r2SCAN gives the recoil ejection of NH3 from the surface of H-modified TiN(100) (8.4 H nm⁻² added to the bare surface) (whole NH3 group kicked along the outward surface normal, 1 N–Ti bond to the surface, group's N atom 0.65 Å below the topmost atom, 0.71 nm² cell, 0 K) a nitrogen–titanium bond length to the surface before the kick of 2.22 Å, a ⟨d(N-H)⟩ within the group before the kick of 1.03 Å, an initial net Bader charge of the group of 0.02 e, a QTAIM charge of the kicked N atom prior to the kick of -1.34 e and a pre-recoil average Bader net charge of the titanium atoms bonded to it of 1.77 e.